DFT results

Within GGA-PBEsol, Ga2Fe12SiGe (space group I4/mmm) is found to have a V/N of 11.1 Å³ per atom.

Within MACE-MPA-0 (machine-learned potential), Cu on the Cd site (Cu(Cd)) (site 4 of 4) in HgCd4SeTe4 (space group P1) (1-in-12 replacement) is found to have an energy of substitution of 0.74 eV.

The neutral La vacancy (V(La)) in NbLaBa2O6 (space group I4/m) (40-atom supercell, referenced to the pure elements) was studied in MS0 (remark: doubtful: it includes the strain energy of another functional's geometry), where its formation energy E_f equals 11.34 eV.

Sn on the P site (Sn(P)) in In2SrP2 (space group R-3m) (1-in-14 replacement) was studied in HSE06, where its theoretical largest energy gap near the Fermi level equals 0.334 eV and its theoretical E_LUMO − E_HOMO equals 0.000 eV.

Within r2SCAN+SOC, B on the C site (B(C)) in Mo3TaC2N2 (space group P-6m2) (1-in-8 replacement) is found to have a D(E) averaged from about 0.4 eV below to about 0.4 eV above EF of 0.261 states/eV per atom.

Within r²SCAN, a (001) surface slab of MgCaS2 (film thickness ~8 Å, plane indexed on the ordered lattice) is found to have an E_vac − E_VBM of 5.33 eV.

an Ir3ZrY2(10-10) slab (space group P63/mmc) (film thickness 4.9 Å) was studied in HSE06 (remark: doubtful: it includes the strain energy of another functional's geometry), where its E_surf equals 1.90 J/m².

Within r2SCAN+SOC, a Pd2LaGeSb(1 1 0) slab (space group P4/nmm) (film thickness 8.9 Å) is found to have a D(E) averaged from about 0.2 eV below to about 0.2 eV above EF of 0.556 states/eV per atom.

an AlGa2BAs4(0 1 0) slab (space group Cm) (film thickness 3.8 Å) was studied in optPBE-vdW, where its E_vac − E_VBM equals 5.52 eV.

Within HSE06, a Cu2NiLa(1 1 0) slab (space group P-1) (film thickness 12.1 Å) (remark: doubtful: it includes the strain energy of another functional's geometry) is found to have an E_surf of 1.05 J/m².

Within HSE06, S on the O site (S(O)) (site 2 of 4) in AlSc3O6 (space group Cmc21) (4.17% S doping) is found to have a lattice parameter along the a axis of 8.348 Å, a b-axis lattice constant of 10.57 Å, a lattice constant c of 5.096 Å, a mean dopant–nearest-neighbour distance of 2.164 Å and a lattice volume change on a per-atom basis of 3.692 %.

Within HSE06, Nb on the Zr site (Nb(Zr)) in Zr4Sc (space group C2/m) (1-in-24 replacement) is found to have an energy of substitution of 0.41 eV.

Within r²SCAN, neutral interstitial Te (Te(i)) in Hg3Cd3S5Te (space group P3m1) (36 atoms per supercell) is found to have a greatest distance moved by any host atom of 1.375 Å.

Pt on the Rh site (Pt(Rh)) (site 3 of 3) in Rh3La (space group C2/m) (1-in-27 replacement) was studied in r2SCAN+D3(BJ)-ATM, where its D(E) averaged from about 0.4 eV below to about 0.4 eV above EF equals 0.899 states/eV per atom.

Within r²SCAN, neutral interstitial Se (Se(i)) in ZnHgCd4Se6 (space group P3m1) (48-atom supercell, referenced to the pure elements) is found to have a formation energy E_f of 1.44 eV.

Within RS-DDH, As on the Se site (As(Se)) (next to 3 K, 2 Sr and 1 Th) in ThSrK2Se4 (space group P2/m) (1-in-16 replacement) (remark: doubtful) is found to have a theoretical largest energy gap near the Fermi level of 1.621 eV.

A (100) surface slab of CuPd2Sc (~10 Å thick ({110} of the parent tetragonal lattice), outermost Cu replaced by Mn) was studied in r²SCAN, where its magnetic moment equals 0.42 μB/atom.

Within r²SCAN, Rh2Co3Ru3 (space group Pmm2) is found to have an E_f of 0.09 eV/atom.

Within r²SCAN, CuLaO3 (space group P21/c) is found to have an E_f of -2.14 eV/atom.

I substituting for Te (site 3 of 5) in TlGe3SbTe5 (space group Cm) (1 in 15) was studied in r²SCAN, where its lattice parameter along the a axis equals 7.434 Å, its b-axis lattice constant equals 4.246 Å, its lattice constant c equals 19.38 Å, its average distance from the dopant site to its 6 nearest neighbors equals 3.231 Å and its lattice volume change on a per-atom basis equals 0.457 %.

The (110) surface of VPt8 (space group I4/mmm) (5.9 Å film) was studied in HSE06, where its D(E) averaged from about 0.2 eV below to about 0.2 eV above EF equals 0.551 states/eV per atom.

The (100) surface of LaPd2Sb2 (space group P4/nmm) (7.0 Å film) was studied in r²SCAN, where its work function φ equals 4.12 eV.

Within r²SCAN, SnMgRbCs (space group Amm2) is found to have a lattice parameter along the a axis of 6.795 Å, a b-axis lattice constant of 11.86 Å and a lattice constant c of 9.111 Å.

a pyrite LiO2(0 0 1) slab (film thickness 7.2 Å) was studied in HSE06, where its D(E) averaged from about 0.2 eV below to about 0.2 eV above EF equals 0.543 states/eV per atom.

The (100) surface of IrCu (space group C2/m) (17.1 Å film) was studied in HSE06 (remark: doubtful: it includes the strain energy of another functional's geometry), where its E_surf equals 1.85 J/m².

an AgCsSe4(0 1 0) slab (space group P212121) (film thickness 8.9 Å) was studied in MVS (remark: doubtful: the cell's symmetry or starting geometry may have kept it from a lower structure), where its E_vac − E_CBM equals 3.92 eV.

Within r²SCAN, an AlMgB4(11-20) slab (space group P6/mmm) (film thickness 9.1 Å) is found to have an E_surf of 2.62 J/m².

Au2Ca2Ba (space group Cmc21) was studied in HSE12s, where its D(E) averaged from about 0.4 eV below to about 0.4 eV above EF equals 0.608 states/eV per atom.

a Fe2VSc(1 1 0) slab (space group P4/mmm) (film thickness 8.2 Å) was studied in WC, where its D(E) averaged from about 0.2 eV below to about 0.2 eV above EF equals 0.953 states/eV per atom.

A neutral Au-on-Sc antisite (Au(Sc)) in Al2Au4ScMg (space group R-3m) (32 atoms per supercell) was studied in HSE06, where its D(E) averaged from about 0.4 eV below to about 0.4 eV above EF equals 0.268 states/eV per atom.

Within r2SCAN+D3(BJ)-ATM, Sb on the Zn site (Sb(Zn)) (12-fold site) in Zn3Zr3N (space group Fd-3m) (1-in-12 replacement) is found to have a D(E) averaged from about 0.4 eV below to about 0.4 eV above EF of 0.578 states/eV per atom.

Within GGA-PBEsol, the neutral N vacancy (V(N)) (next to 2 Hf and 4 Ti) in Ti3HfC2N2 (space group P4/mmm) (32 atoms per supercell) is found to have a D(E) averaged from about 0.4 eV below to about 0.4 eV above EF of 0.299 states/eV per atom.